{"compound": "BaScSi", "space_group": "P4/nmm", "system": "Sb substituting for Si, 1 in 8", "method": "PET-OMat-S (machine-learned potential)", "substitution energy [eV]": -0.72}
{"compound": "ZnCd3Se2Te2", "space_group": "Pmm2", "system": "indium on the cadmium site (In_Cd) (site 1 of 3), site fraction 1/12", "method": "DFT-LDA", "remark": "doubtful: it includes the strain energy of another functional's geometry", "substitution energy [eV]": 0.81}
{"compound": "SrMgGe", "space_group": "Pnma", "system": "Bi substituting for Ge, 1 in 8", "method": "DFT-LDA", "remark": "doubtful: it includes the strain energy of another functional's geometry", "substitution energy [eV]": 0.04}
{"compound": "intermetallic ZnAl", "space_group": "P4/mmm", "system": "magnesium on the zinc site (Mg_Zn), site fraction 1/16", "method": "PET-OMat-S (machine-learned potential)", "substitution energy [eV]": -0.04}
{"compound": "SbTeI", "space_group": "C2/m", "system": "bromine on the tellurium site (Br_Te), site fraction 1/12", "method": "r2SCAN+D4", "remark": "doubtful: it includes the strain energy of another functional's geometry", "substitution energy [eV]": 0.04}
{"compound": "GeSi2", "space_group": "P-3m1", "system": "antimony on the germanium site (Sb_Ge) (next to 4 Ge), site fraction 1/16", "method": "PET-MAD-S 1.6 (machine-learned potential)", "substitution energy [eV]": 0.81}
{"compound": "Mg3Zn5O8", "space_group": "R3m", "system": "Y substituting for Mg (site 3 of 3), 1 in 9", "method": "DFT (PBEsol)", "substitution energy [eV]": -0.36}
{"compound": "indium gallium selenide In5Ga3Se8", "space_group": "Pm", "system": "antimony on the selenium site (Sb_Se) (site 8 of 8), site fraction 1/16", "method": "PET-OMAD-S+D3(BJ) (machine-learned potential)", "substitution energy [eV]": 1.83}
{"compound": "tantalum niobium vanadium nitride TaNbV2N4", "space_group": "P-6m2", "system": "carbon on the nitrogen site (C_N) (next to 3 Ta and 3 V), site fraction 1/16", "method": "r2SCAN meta-GGA", "substitution energy [eV]": 1.42}
{"compound": "A15 AuTa3", "system": "niobium on the gold site (Nb_Au), site fraction 1/8", "method": "HSE06 hybrid DFT", "remark": "doubtful: it includes the strain energy of another functional's geometry", "substitution energy [eV]": -0.88}
{"compound": "potassium sodium copper arsenide K3NaCu2As2", "space_group": "Pm", "system": "cadmium on the sodium site (Cd_Na), site fraction 1/4", "method": "DFT-LDA", "remark": "doubtful: it includes the strain energy of another functional's geometry", "substitution energy [eV]": 1.16}
{"compound": "L1₂-ordered AgPt3", "system": "iron on the silver site (Fe_Ag), site fraction 1/8", "method": "HSE06 hybrid DFT", "remark": "doubtful", "substitution energy [eV]": -1.77}
{"compound": "intermetallic Co3CuAl4", "space_group": "P4/mmm", "system": "cadmium on the aluminum site (Cd_Al) (13-fold site), site fraction 1/16", "method": "DFT (PBEsol)", "substitution energy [eV]": 1.57}
{"compound": "indium gallium nitride InGaN2", "space_group": "R3m", "system": "carbon on the nitrogen site (C_N) (next to 1 Ga and 3 In), site fraction 1/14", "method": "WC", "remark": "doubtful: it includes the strain energy of another functional's geometry", "substitution energy [eV]": 3.74}
{"compound": "intermetallic HfVGa", "space_group": "I4/mmm", "system": "manganese on the vanadium site (Mn_V), site fraction 1/10", "method": "PET-OMat-S (machine-learned potential)", "substitution energy [eV]": 0.09}
{"compound": "La4Ni3O8", "space_group": "Fmmm", "system": "Ir substituting for Ni (site 1 of 2), 1 in 6", "method": "DFT (PBEsol)", "remark": "doubtful", "substitution energy [eV]": 1.60}